First-principles data

Within r2SCAN+rVV10, a surface Al atom (bonded to 3 N, and to W of the adsorbate; 0.1 Å above the adsorbate-free surface's top heavy atom) beside reacted W(CO)6 (split into C6O5W (on Al and N) and O (on Al)) on pristine AlN (10-10) facet (coverage 1.08 × 10¹⁴ cm⁻²) (remark: other products may be lower) is found to have a shortest bond length Al-N of 1.85 Å, a longest bond length Al-N of 1.93 Å and a bond length Al-W (to the adsorbate) of 3.02 Å.